DFT results

[r2SCAN+rVV10] Cl₂ on O-terminated TiN(111), with a full O layer occupying the next N layer's sites, molecularly adsorbed at 1.08 per nm² (remark: an idealized termination; at best metastable, as a reacted form is lower in r2SCAN+rVV10): shortest adsorbate-surface Cl(ads)···Ti(surf) contact (non-bonded) = 3.82 Å, largest change in chlorine-chlorine bond length on adsorption = 0.000 Å
[r2SCAN+rVV10] adsorption of TiCl₄ on fluorinated anatase TiO₂(101) bearing 5.2 terminal and 5.2 bridging F per nm², molecularly adsorbed at 0.86 per nm²: shortest adsorbate-surface Cl(ads)···Ti(surf) contact (non-bonded) = 4.18 Å, largest adsorption-induced change in Ti-Cl bond length = 0.005 Å